Simulation summary

1. monoclinic HgTeI [C2/m]: r²SCAN+rVV10 total (electronic + ionic) dielectric constant 16
2. cubic ordered ZnSe₀.₈₇₅S₀.₁₂₅ [F4̄3m]: r²SCAN with the gap of HSE06, with independent particles n_max at 1550 nm 2.46